2H-aluminum nitride, Ca_Al-Mg_Al complex, charge 0, spin 1, about Cs symmetry, nucleus: Al with 4 N at 1.87 to 1.88 Å, 4.86 Å from the atom with the most spin, mean of 2 alike / HSE06 (remark: the ground state is unsure; the isotropic part lacks core polarization) / aluminum-27 A-tensor principal value closest to zero -13.0 MHz / ²⁷Al principal hyperfine constant A_ii (middle in magnitude) -14.2 MHz / aluminum-27 A-tensor principal value with the largest magnitude -14.6 MHz